SiO$_{2}$ (amorphous, OH coverage 4.1 nm⁻²), reaction O-H* + O-B(NMe2)2* → (O)2B(NMe2)* + HNMe2 (later ligand exchange; following O-H* + B(NMe2)3 → O-B(NMe2)2* + HNMe2; the grafted B is bonded to one O of the surface), 1.45 nm² cell by HSE06-D3(BJ)//r²SCAN+rVV10 with a CCSD(T) cluster correction (remark: r2SCAN+rVV10 missed its lab check on barriers; one patch of a glass that a learned potential made) -> barrier height ΔE‡ 0.64 eV, reverse barrier height measured from the adsorbed product state 0.99 eV